Computed values

monoclinic HfO2(001) between TaN(001) electrodes, Ta atom (bonded to 6 N at 2.13 to 2.37 Å; 4.3 Å into the electrode from the electrode's outer plane) in a stack
functional: LAK ΔSCF on r2SCAN geometries
remark: atoms' shifts narrowly missed their lab check; one small model of the interface; the stack has a lower, rebuilt form
Ta 4f XPS binding energy difference (solid vs. Fermi level minus gas-phase TaF5 vs. vacuum level): -11.56 eV
Ta 4f CLS vs. mean BE inside the electrode: 0.31 eV